DFT results

Within LC-ωPBE-D3(BJ)/SMD//B3LYP-D4 with no outer waters, the aqueous conversion of [NiCl3(H2O)3]⁻ (octahedral, triplet) to [NiCl3(H2O)2]⁻ (square pyramidal, triplet) (balanced by liquid water) (remark: not checked against measurements) is found to have a standard Gibbs energy change at 25 °C of 0.6 kJ mol⁻¹.

The reaction [C4H9S]* + HfCp2Cl2 → Cl* + [C4H9S]Hf(C5H5)2Cl (HfCp2Cl2 = dichlorobis(cyclopentadienyl)hafnium) at a full inhibitor layer of butanethiol (bound by BuSH + OH* → C4H9S* + H2O; 3.3 per nm²), less one molecule per cell, on amorphous HfO<sub>2</sub> surface with an OH density of 6.7 nm⁻² (simulation cell cross-section 1.19 nm²) was studied in ωB97M-V//r2SCAN+rVV10 (remark: not checked against measurements; one patch of a glass that a learned potential made), where its overall energy change of reaction from isolated reactants to isolated products equals 0.67 eV.

Within transition-state theory on r2SCAN+rVV10 (no better than guessing on published processes), the initial uptake of bis(cyclopentadienyl)ruthenium with no inhibitor on clean Ru(0001) vs. amorphous Ta<sub>2</sub>O<sub>5</sub> with 4.7 OH/nm² (at 10 Pa precursor) (remark: this method missed its lab check on sticking probabilities; first steps on ideal surfaces, not a film's selectivity; one patch of a glass that a learned potential made; the slab has a lower form; this approach missed its lab check on selectivity; uptake on Ru(0001) may be too high) is found to have a log10 of the relative uptake rate on Ru(0001) versus Ta<sub>2</sub>O<sub>5</sub> at 150 °C of 13.9, a log10 of the relative uptake rate on Ru(0001) versus Ta<sub>2</sub>O<sub>5</sub> at 250 °C of 11.2 and a log10 of the relative uptake rate on Ru(0001) versus Ta<sub>2</sub>O<sub>5</sub> at 350 °C of 9.3.

Within DD-r2SCAN, B on the N site in zinc-blende boron nitride (ground-state configuration in each charge state) (remark: not checked against measurements) is found to have a relaxation volume for q = -2, E<sub>F</sub> at the VBM of 5.7 Å³, a charge-state -2 relaxation volume, Fermi level pinned to the conduction band edge of 4.5 Å³, a formation energy shift per percent of tensile biaxial (001) strain, q = -2, at E<sub>F</sub> = E<sub>V</sub> of -230 meV/% and a formation energy change per unit tensile strain under [110] uniaxial stress, q = -2, E<sub>F</sub> at the valence band maximum of -116 meV/%.

tetragonal (P42/nmc) Hf0.5Zr0.5O2 with uncompensated vacancies on 1.56% of the O sites (clamped to the polar phase's (111) plane at +2% biaxial strain, in its own lowest orientation, one quasi-random Hf16Zr16O63 cell) was studied in r2SCAN+rVV10 (remark: the tetragonal cell is distorted, and is tetragonal only on average), where its volume per cation site equals 33.91 Å³ and its in-plane film stress, averaged over the two in-plane directions (tensile > 0) equals 1.3 GPa.

Within HSE06 on r2SCAN geometries, an O atom (bonded to 3 In and 1 Ga; 2.62 Å from the defect) at interstitial H (charge -1; as H on metal; nearest metals In at 1.9 Å, In at 2.0 Å, Zn at 3.1 Å, Zn at 3.2 Å and In at 3.3 Å) in amorphous InGaZnO_x (In/Ga/Zn molar ratio 2/1/2) (remark: such values missed their lab check; a learned potential made the glass; the structure isn't a minimum in HSE06; usually not the lowest form at this charge) is found to have a ¹⁷O QCC (C_Q) of 1.73 MHz.

Within ωB97M-V//r2SCAN+rVV10, the reaction Mg* + Htfac(g) → Mg(tfac)* + H* (on O) (tfac = trifluoroacetylacetonate) at a top Mg atom (originally bonded to 5 O) on clean MgO(100) slab (1.41 nm^2 surface supercell) (remark: not checked against measurements) is found to have a reaction energy of the ligand's uptake of -1.81 eV.

Within DFT (r2SCAN), an O atom (bonded to 1 Ga and 3 Zn; to 1 Ga and 2 Zn without the defect; 2.82 Å from the defect) at an O vacancy holding two H (charge 0; as two H on metals; the missing O was bonded to 2 In, 1 Ga and 1 Zn; nearest metals In at 2.1 Å, In at 2.1 Å, Ga at 2.3 Å, Zn at 2.8 Å and Ga at 3.3 Å) in amorphous InGaZnO_x (In/Ga/Zn molar ratio 3/1/2) (remark: such values missed their lab check; a learned potential made the glass; includes a lasting rearrangement of the glass) is found to have a ¹⁷O QCC (C_Q) of 3.15 MHz and a quadrupolar asymmetry parameter η<sub>Q</sub> of 0.88.

Within rev-vdW-DF2, decomposition of surface-bound Ru(CH<sub>3</sub>C(O)CHC(CH<sub>2</sub>)O) to adsorbed Ru and adsorbed CH<sub>3</sub>C(O)CHC(CH<sub>2</sub>)O on ruthenium (10-11) (remark: this method missed its lab check) is found to have an activation energy from the adsorbed reactant of 0.74 eV.

Within r2SCAN + T-matrix and Boltzmann transport, As on O's site in β-Ga2O3 in C2/m (threefold (two tetrahedral Ga neighbors) O site, charge +1, no free-carrier scattering, 1e20 defects/cm³) (remark: this method missed its lab check on dopants that give free carriers; the defect's scattering is probably a little low; the longest shear waves are probably too slow) is found to have an avg. phonon-defect scattering rate (ΔIFC only, f = 1 THz) of 0.38 ns⁻¹.

Within hybrid DFT (HSE06), a Ga vacancy with added 3 H near the interface of amorphous SiO2 on amorphous InGaZnO4 (model 2) (a-InGaZnO<sub>4</sub> side of interface 1, d = 2.4 Å) (remark: one site in one model) is found to have a total spin moment in charge state +1 of 1 μ_B and a largest atomic Hirshfeld spin population, on O, charge state +1 of 0.65 μ_B.

Within DFT-PBEsol, the band of the antisymmetric deformation of CH3 bonded to N (mixed with the antisymmetric deformation of CH3 bonded to C; 5 modes per cell) at the reacting site before the step O-H* + O-Hf(NEtMe)3* → (O)2Hf(NEtMe)2* + HNEtMe (earlier: Hf(NEtMe)4 binds at O-H and loses NEtMe as HNEtMe) on amorphous SiO2 with 4.1 OH per nm² (1.5 nm² cell) (remark: such values missed their lab check in r2SCAN+rVV10; one small patch, and a learned potential made the glass) is found to have a harmonic vibrational frequency (intensity-weighted average) of 1431 1/cm.

fluorine segregated at the W(001)∥TiN(001) coincidence interface (0.80 nm² of interface per solute atom, surface cell ratio 8:9, relative rotation 45°, residual TiN strain -0.2% / -0.2%) was studied in RPBE (remark: not checked against measurements; an idealized interface, with no sites tried inside the TiN), where its energy change on moving the solute from a substitutional site in bulk W to the most stable segregation site equals -4.72 eV.

the gas-phase reaction SiCl3(NMe2) → SiCl2(NMe2) + Cl was studied in ωB97M-V//PBE0-D3(BJ), where its bond dissociation enthalpy at 298 K equals 468.8 kJ mol⁻¹, its reaction free energy at 298 K and 1 bar equals 427 kJ mol⁻¹, its reaction free energy at 500 K and 1 bar equals 397 kJ mol⁻¹ and its reaction free energy at 700 K and 1 bar equals 368 kJ mol⁻¹.

Within hybrid DFT (HSE06), V_O near the SiO<sub>2</sub>/Si<sub>0.75</sub>Ge<sub>0.25</sub>(001) interface, Si<sub>0.75</sub>Ge<sub>0.25</sub> strained to Si (2-coordinated site (all Si) in amorphous SiO<sub>2</sub>, 2.1 Å away from interface 2) (remark: one site in one model; one charge is only metastable; this method missed its lab check) is found to have a configuration-coordinate difference ΔQ between the +2 and +1 charge states of 5.1 amu^½ Å.

Within r2SCAN+rVV10, atomic O adsorbed on bare tetragonal SrTiO3(001), SrO-ended (adsorbate surface density 0.83 × 10¹⁸ m⁻²) (remark: the real surface's reconstruction is left out) is found to have a slab deformation energy of 0.55 eV, an adsorbate-surface interaction energy E<sub>int</sub> at the adsorbed geometry of -3.54 eV, a nonlocal correlation contribution to the adsorption energy (dispersion) of -0.06 eV, a zero-point energy change upon adsorption (ΔZPE) of 0.07 eV and a highest-frequency harmonic mode of the adsorbate of 855 1/cm.

Within r2SCAN+rVV10//rev-vdW-DF2, the reaction AlH(Cp)* → Al(Cp)* + H* on Al-terminated RuAl(100) (remark: this method puts whole depositions too far uphill) is found to have a reaction energy with each species adsorbed separately of 0.91 eV.

Within RPBE//rev-vdW-DF2, CH<sub>3</sub>NC(CH<sub>3</sub>)NCH* + O* -> CH<sub>3</sub>NC(CH<sub>3</sub>)NC* + OH* on Ir (111) (remark: not checked against measurements) is found to have a reaction energy with each species adsorbed separately of -0.10 eV.

An O atom (bonded to 1 In, 1 Ga and 1 Zn; 3.46 Å from the defect) at an O vacancy holding two H (charge 0; as two H on metals; the missing O was bonded to 2 In and 1 Ga; nearest metals Ga at 1.9 Å, In at 2.0 Å, In at 2.5 Å, Zn at 3.1 Å and Ga at 3.4 Å) in melt-quenched amorphous InGaZnO<sub>4</sub> (quench rate 3 K/ps) was studied in DFT (r2SCAN) (remark: not checked against measurements; a learned potential made the glass; with the core hole its sign may differ), where its initial-state O 1s core-level binding energy shift relative to the O average in the defect-free film equals -0.21 eV and its initial-state chemical shift of the O 1s XPS binding energy from the same atom's defect-free value equals 0.11 eV.

the reaction TaHCp2* → TaH(Cp)* + (Cp)* on Si-terminated TaSi2(10-12) was studied in harmonic transition-state theory on rev-vdW-DF2 (remark: this method missed its lab check on barriers; the barrier may be far too high, as the path may not begin at the reactant's lowest pose), where its log10 of the rate constant of the forward reaction in s⁻¹ at 200 °C equals 2.9, its log10 of the rate constant of the forward reaction in s⁻¹ at 300 °C equals 4.6, its log10 of the rate constant of the forward reaction in s⁻¹ at 400 °C equals 5.9 and its 300 °C reverse rate constant per site at unit coverages, log10(k/s⁻¹) equals -4.8.

the aqueous half-reaction [Co(NH3)4(H2O)2]³⁺ + e⁻ ⇌ [Co(NH3)4(H2O)2]²⁺ was studied in r2SCAN-D4/SMD//B3LYP-D4 with no outer waters and a literature proton hydration energy (remark: the same calculation in ωB97M-V/SMD missed its lab check; the method's mean absolute error on like measurements is 0.26 V), where its E⁰ vs. standard hydrogen electrode equals 0.45 V.

An O atom (bonded to 1 In and 2 Ga at 1.84 to 2.19 Å) in amorphous In-Ga oxide (In:Ga = 1:5) (defect-free, quenched sample 1) was studied in r2SCAN with semicore states (remark: such values missed their lab check; a learned potential made the glass), where its ¹⁷O QCC (C_Q) equals 4.84 MHz.

interstitial O in a W(110)/m-HfO<sub>2</sub>(010)/W(110) stack (d = 1.6 Å from the electrode's outermost plane, interface 2, 9.4×10¹³ cm^-2) was studied in hybrid DFT (HSE06) (remark: one site in one model; only its sign was checked against measurements), where its Δφ<sub>bn</sub> (positive if EWF rises) equals 0.07 eV.

Vacancy-mediated Nb self-diffusion in niobium(III) nitride in P-6m2, #187 (self-diffusion, element-rich limits from the pure elements or the onset of spontaneous vacancy formation, other compounds neglected) was studied in PBEsol on r2SCAN geometries (remark: the same calculation in r2SCAN missed its lab check; diffusion in real samples may be far faster), where its Q with thermal equilibrium vacancies (Nb-rich limit) equals 6.85 eV and its Q with thermal equilibrium vacancies (N-rich limit) equals 4.19 eV.

Within DFT-PBEsol, randomly placed Pd atoms on Al sites in Pd2Al3 in P-3m1 (6.0 per 100 lattice sites, or 10% of the Al sites) is found to have a root mean square deviation (RMSD) of atomic positions from the lattice sites of 0.16 angstrom and a largest principal strain against the perfect crystal at equal volume (in any cell, uncertain by up to 2 points) of 1.1 %.

a freestanding ZrO<sub>2</sub> membrane with (110) faces and 6 cation layers, derived from the tetragonal P42/nmc polymorph (Miller indices based on a 3.6 × 3.6 × 5.2 Å unit cell, replacement of 3 O with 2 N, 1 such per 26 Å² cell on each surface) was studied in one-shot HSE06 on r2SCAN+rVV10 orbitals and geometries (remark: not checked against measurements; it may have no barrier to the lower form; only metastable; the k-mesh can miss a band edge), where its bulk-referenced EA on the higher-vacuum-level side of the slab equals 3.21 eV and its electron affinity from the bulk CBM at the surface with the lower vacuum level equals 1.49 eV.

gaseous TiCp(NH2) (name: amido(cyclopentadienyl)titanium) was studied in binary-encounter-Bethe (BEB) theory on Hartree-Fock orbitals with an ωB97M-V threshold (remark: not checked against measurements; Hartree-Fock's electronic state may differ from DFT's), where its Maxwellian-averaged ionization rate coefficient at an electron temperature of 2 eV equals 1.2e-15 m³/s, its Maxwellian-averaged ionization rate coefficient at an electron temperature of 3 eV equals 6.2e-15 m³/s, its Maxwellian-averaged ionization rate coefficient at an electron temperature of 5 eV equals 3.1e-14 m³/s and its Maxwellian-averaged ionization rate coefficient at an electron temperature of 10 eV equals 1.3e-13 m³/s.

The etch step *WOCl2 + *Cl → WOCl3(g) (the W is an adatom, and takes Cl from the terrace) on W(110) with 3.5×10¹⁴ Cl/cm² on its terrace (1.13 nm^2 surface supercell) was studied in r2SCAN+rVV10 (remark: not checked against measurements; the product is barely a minimum), where its reaction energy excluding product desorption equals 0.66 eV.

N substituting for Mo in an off-center position in trimolybdenum silicide in Pm-3n, #223 was studied in RPBE + defect scattering theory (remark: not checked against measurements), where its residual resistivity per atomic percent in the dilute limit equals 20.3 μΩ cm per at.%.

Within transition-state theory on r2SCAN-D4//PBE0-D3(BJ) with Lindemann falloff, the gas-phase reaction Al(C2H5)2(CH3O) → AlH(C2H5)(CH3O) + C2H4 (remark: the same calculation in ωB97M-V missed its lab check on main-group rates) is found to have a log10 of the rate coefficient in s⁻¹ at 300 °C with N<sub>2</sub> as bath gas at 100 Pa of 0.3.

Within ωB97M-V//ωB97X-D3(BJ), gaseous WCl3(OH)⁺ (cation of: trichloro(hydroxo)tungsten) is found to have a lowest-energy spin multiplicity of 2.

A complex of an interstitial H atom and a N monovacancy in sinoite (disilicon dinitride oxide) (charge +1, spin 1/2, about C1 symmetry, nucleus: H with 1 Si at 1.55 Å, part of the defect, 2.35 Å from the atom with the most spin) was studied in r2SCAN on HSE06 geometries (remark: this charge is never the stable one), where its A<sub>iso</sub>(¹H) equals 102 MHz, its ¹H anisotropic hyperfine constant b (A∥ = a + 2b) equals 21.7 MHz and its N↑ − N↓ in the atom's Voronoi cell equals 0.203 electrons.